| crystal | symmetry | method | result | experiment |
|---|---|---|---|---|
| WMn2Pt | P4/mmm | PET-OMat-S (machine-learned potential) | G_VRH 94.80 GPa; aggregate Young's modulus Y (VRH) 211.4 GPa; c11 164.9 GPa; c12 -3.18 GPa; c13 97.33 GPa; c33 227.8 GPa | - |
| Zn2SnSiSbAs3 | P1 | DFT-PBEsol | G_VRH 34.06 GPa; aggregate Young's modulus Y (VRH) 86.49 GPa; Poisson's ratio (Hill) 0.270; longitudinal sound speed in the polycrystalline material 4.516 km/s; shear sound speed (polycrystalline) 2.537 km/s | - |
| CaPdO3 | Cmcm | DFT-r2SCAN | G_VRH 82.51 GPa; aggregate Young's modulus Y (VRH) 211.6 GPa; Poisson's ratio (Hill) 0.282; longitudinal sound speed in the polycrystalline material 6.889 km/s; shear sound speed (polycrystalline) 3.795 km/s | - |
| SrCa3SiGeO8 | C2 | DFT-PBEsol | G_VRH 40.04 GPa; aggregate Young's modulus Y (VRH) 105.6 GPa; highest Γ-point phonon frequency of the simulation cell 879.6 cm^-1; alloy formation enthalpy from the F222 parent compounds Sr4SiGeO8 and Ca4SiGeO8 3.486 meV per atom; Poisson's ratio (Hill) 0.319; longitudinal sound speed in the polycrystalline material 6.347 km/s | - |
| GaAl5N5P | R3 | PET-OMAD-S (machine-learned potential) | G_VRH 89.36 GPa; aggregate Young's modulus Y (VRH) 226.3 GPa; c11 297.5 GPa; c12 117.1 GPa; c13 81.29 GPa; c33 299.8 GPa | - |
| V4GaGe | P4/mmm | SevenNet-l3i5 (machine-learned potential) | G_VRH 47.24 GPa; aggregate Young's modulus Y (VRH) 125.9 GPa; c11 187.1 GPa; c12 142.7 GPa; c13 84.05 GPa; c33 159.6 GPa | - |
| BaSrSi4 | C222_1 | DFT-PBEsol | G_VRH 34.66 GPa; aggregate Young's modulus Y (VRH) 87.29 GPa; highest Γ-point phonon frequency of the simulation cell 405.0 cm^-1; alloy formation enthalpy from the P4332 parent compounds BaSi2 and SrSi2 0.412 meV per atom; Poisson's ratio (Hill) 0.259; longitudinal sound speed in the polycrystalline material 5.206 km/s | - |
| ZrTi3S8 | P1 | DFT-PBEsol | G_VRH 40.11 GPa; aggregate Young's modulus Y (VRH) 103.0 GPa; highest Γ-point phonon frequency of the simulation cell 411.3 cm^-1; alloy formation enthalpy from the P21/c parent compounds TiS2 and ZrS2 13.04 meV per atom; Poisson's ratio (Hill) 0.284; longitudinal sound speed in the polycrystalline material 5.906 km/s | - |
| MgY2Zn | Fm-3m | MACE-MPA-0 (machine-learned potential) | G_VRH 27.06 GPa; aggregate Young's modulus Y (VRH) 67.49 GPa; c11 64.81 GPa; c12 34.28 GPa; c44 39.70 GPa; Poisson's ratio (Hill) 0.247 | - |
| B4P2AsSb | P3m1 | DFT-PBEsol | G_VRH 126.0 GPa; aggregate Young's modulus Y (VRH) 291.4 GPa; c11 326.2 GPa; c12 57.55 GPa; c13 29.36 GPa | - |
| FePtP | P4/nmm | SevenNet-l3i5 (machine-learned potential) | G_VRH 38.32 GPa; aggregate Young's modulus Y (VRH) 109.3 GPa; c11 300.9 GPa; c12 164.4 GPa; c13 231.9 GPa; c33 488.6 GPa | - |
| Mg2CoZn2Ag | C2/m | PET-OMat-S (machine-learned potential) | G_VRH 39.06 GPa; aggregate Young's modulus Y (VRH) 100.4 GPa; Poisson's ratio (Hill) 0.285; longitudinal sound speed in the polycrystalline material 4.695 km/s; shear sound speed (polycrystalline) 2.575 km/s; Debye temperature from elastic constants 337.3 K | - |
| Mn2Al2SiGe | Imma | SevenNet-l3i5 (machine-learned potential) | G_VRH 38.61 GPa; aggregate Young's modulus Y (VRH) 106.3 GPa; highest Γ-point phonon frequency of the simulation cell 393.4 cm^-1; alloy formation enthalpy from the P4/nmm parent compounds MnAlGe and MnAlSi 3.748 meV per atom; Poisson's ratio (Hill) 0.377; longitudinal sound speed in the polycrystalline material 6.204 km/s | - |
| Pb2SnSTe2 | P-3m1 | PET-OMat-S (machine-learned potential) | G_VRH 20.93 GPa; aggregate Young's modulus Y (VRH) 53.80 GPa; c11 68.54 GPa; c12 23.88 GPa; c13 33.67 GPa; c33 56.11 GPa | - |
| NaCl-type GaN | - | DFT-r2SCAN | G_VRH 159.7 GPa; aggregate Young's modulus Y (VRH) 392.2 GPa; c11 363.7 GPa; c12 178.3 GPa; c44 230.0 GPa; Poisson's ratio (Hill) 0.228 | GaN (P63mc): Young's modulus 294 GPa, Poisson's ratio 0.183 (298 K); GaN (hexagonal, P63mc): shear modulus 121 GPa (Voigt average of measured single-crystal stiffnesses) |
| Cs2POF5 | I4mm | SevenNet-l3i5 (machine-learned potential) | G_VRH 5.94 GPa; aggregate Young's modulus Y (VRH) 15.85 GPa; c11 23.35 GPa; c12 12.62 GPa; c13 11.83 GPa; c33 24.86 GPa | - |
| MgScGa | P6_3/mmc | PET-OMat-S (machine-learned potential) | G_VRH 39.79 GPa; aggregate Young's modulus Y (VRH) 99.38 GPa; c11 125.2 GPa; c12 52.32 GPa; c13 22.02 GPa; c33 150.1 GPa | - |
| KNa2P | R3m | PET-MAD-S 1.6 (machine-learned potential) | G_VRH 10.18 GPa; aggregate Young's modulus Y (VRH) 25.25 GPa; c11 48.43 GPa; c12 14.08 GPa; c13 1.39 GPa; c33 26.07 GPa | - |
| WRuAl2 | I4/mmm | MACE-MPA-0 (machine-learned potential) | G_VRH 41.05 GPa; aggregate Young's modulus Y (VRH) 115.4 GPa; c11 265.0 GPa; c12 244.2 GPa; c13 184.5 GPa; c33 192.9 GPa | - |
| Ti3W5 | Im-3m | EAM (force field) | G_VRH 109.7 GPa; aggregate Young's modulus Y (VRH) 284.1 GPa; c11 344.2 GPa; c12 174.9 GPa; c44 130.4 GPa; Poisson's ratio (Hill) 0.295 | - |
| BaPdO3 | P6_3mc | MACE-MPA-0 (machine-learned potential) | G_VRH 28.34 GPa; aggregate Young's modulus Y (VRH) 73.76 GPa; c11 105.1 GPa; c12 40.29 GPa; c13 27.93 GPa; c33 160.2 GPa | - |
| Al5N4As | I-4m2 | PET-OMat-S (machine-learned potential) | G_VRH 74.01 GPa; aggregate Young's modulus Y (VRH) 190.6 GPa; c11 240.8 GPa; c12 85.75 GPa; c13 123.4 GPa; c33 201.7 GPa | - |
| RhCu2Mg3 | P4/mmm | MACE-MPA-0 (machine-learned potential) | G_VRH 39.30 GPa; aggregate Young's modulus Y (VRH) 100.5 GPa; c11 109.8 GPa; c12 59.00 GPa; c13 61.92 GPa; c33 96.87 GPa | - |
| NbCoSi2 | P4/nmm | PET-OMat-S (machine-learned potential) | G_VRH 108.3 GPa; aggregate Young's modulus Y (VRH) 267.6 GPa; c11 284.8 GPa; c12 132.0 GPa; c13 105.5 GPa; c33 266.4 GPa | - |